First-principles data

When monoclinic LaScSi₂O₇ (C2) is calculated with DFT (PBE) (remark: doubtful), the hole effective mass (harmonic mean over directions) is 2.098 m_0.
When tetragonal MgSn₃Cd₂O₆ (P4mm) (at 3 GPa) is calculated with rev-vdW-DF2, the calculated E_g (direct) is 0.840 eV.
We ran PET-OMat-S+D3(BJ) (machine-learned potential) on W2Mo2S7Se (P3m1) (at 1 GPa) and found that its cell volume per atom is 17 Å³/atom.
When rock-salt ScAs is calculated with PET-OMat-S (machine-learned potential), the Voigt–Reuss–Hill shear modulus is 50.32 GPa, the VRH Young's modulus is 125.6 GPa, the elastic stiffness coefficient c11 is 187.8 GPa, the elastic stiffness coefficient c12 is 30.75 GPa and the elastic stiffness coefficient c44 is 37.07 GPa.